First-principles data

compound; symmetry; theory; remark; energy of mixing from HfCl4 and ZrCl4 in the P2/c structure [meV/atom]
monoclinic ordered Hf₀.₅Zr₀.₅Cl₄; P2, no. 3; PBE0; doubtful: it includes the strain energy of another functional's geometry; -0.129